LuScO3 (lutetium scandium oxide) (R3c) | MACE-MPA-0 (machine-learned potential) | Voigt–Reuss–Hill shear modulus: 82.61 GPa | VRH Young's modulus: 211.8 GPa | C11: 299.6 GPa | C12: 138.6 GPa | C13: 95.49 GPa | C33: 224.6 GPa
Mo2SSe3 (P3m1) | r²SCAN+D3(BJ) | Voigt–Reuss–Hill shear modulus: 38.09 GPa | VRH Young's modulus: 92.68 GPa | C11: 197.9 GPa | C12: 49.04 GPa | C13: 11.72 GPa
VAg3 intermetallic (I4/mmm) | MACE-MPA-0 (machine-learned potential) (remark: not the ground state) | Voigt–Reuss–Hill shear modulus: 32.19 GPa | VRH Young's modulus: 85.87 GPa | C11: 110.8 GPa | C12: 76.45 GPa | C13: 73.32 GPa | C33: 107.1 GPa
LaZnAg3Si2 (lanthanum zinc silver silicide) (Amm2) | SevenNet-l3i5 (machine-learned potential) | Voigt–Reuss–Hill shear modulus: 24.26 GPa | VRH Young's modulus: 66.71 GPa | Poisson's ratio from the Hill-averaged bulk and shear moduli: 0.375 | vL (polycrystal): 4.079 km s⁻¹ | aggregate shear-wave velocity VS: 1.824 km s⁻¹ | Debye temperature from elastic constants: 229.6 K